With r²SCAN+U+rVV10 shifted to the HSE06 gap, we obtain for monoclinic Cl6 K1 Mn2 Tl1 (C2/c) a static refractive index n(0) of 1.74, an ε_inf of 3.02, an index of refraction at 589 nm of 1.77, a birefringence in the long-wavelength limit of 0.031, a birefringence at 589 nm of 0.033 and a constringence of 32.
With r²SCAN shifted to the HSE06 gap, we obtain for monoclinic Gd2 Li1 O6 Ru1 (P2_1/c) a static refractive index n(0) of 2.32, an ε_inf of 5.37, an index of refraction at 589 nm of 2.45, a birefringence in the long-wavelength limit of 0.057, a birefringence at 589 nm of 0.061 and a direct absorption edge (α = 1 μm⁻¹) of 2.71 eV.
Calculations on K3Tl3MgBr8 (R-3m) with r²SCAN+rVV10 shifted to the HSE06 gap yield a static refractive index n(0) of 1.82, an ε_inf of 3.32, an index of refraction at 589 nm of 1.87, a birefringence in the long-wavelength limit of 0.048, a birefringence at 589 nm of 0.056 and a constringence of 23.
With r²SCAN+rVV10 shifted to the HSE06 gap, we obtain for cubic ordered Mg0.25Hg0.75Te (P-43m) a static refractive index n(0) of 3.11, an ε_inf of 9.69, an index of refraction at 589 nm of 3.58, a direct absorption edge (α = 1 μm⁻¹) of 0.80 eV, a theoretical absorption threshold measured from the band-gap energy of 0.03 eV and a direct absorption edge (α = 10 μm⁻¹) of 2.10 eV.
With r²SCAN+rVV10 shifted to the HSE06 gap, we obtain for rhombohedral At1 Br2 Fr1 (R-3m) a static refractive index n(0) of 2.05, an ε_inf of 4.20, an index of refraction at 589 nm of 2.16, a birefringence in the long-wavelength limit of 0.697, a birefringence at 589 nm of 0.863 and a direct absorption edge (α = 1 μm⁻¹) of 3.03 eV.
With r²SCAN+rVV10 shifted to the HSE06 gap, we obtain for monoclinic C7H6ClN5Zn (P2_1/c) a static refractive index n(0) of 1.71, an ε_inf of 2.94, an index of refraction at 589 nm of 1.75, a birefringence in the long-wavelength limit of 0.157, a birefringence at 589 nm of 0.169 and a constringence of 32.
With r²SCAN+rVV10 shifted to the HSE06 gap, we obtain for triclinic C8H10CoN4O6S2 (P-1) a static refractive index n(0) of 1.81, an ε_inf of 3.29, an index of refraction at 589 nm of 1.85, a birefringence in the long-wavelength limit of 0.407, a birefringence at 589 nm of 0.446 and a constringence of 29.
With r²SCAN+rVV10 shifted to the HSE06 gap, we obtain for hexagonal ordered W0.5Mo0.5S2 (P-6m2) a static refractive index n(0) of 3.39, an ε_inf of 11.5, an index of refraction at 589 nm of 4.16, a birefringence in the long-wavelength limit of 0.755, a birefringence at 589 nm of 1.541 and a direct absorption edge (α = 1 μm⁻¹) of 2.12 eV.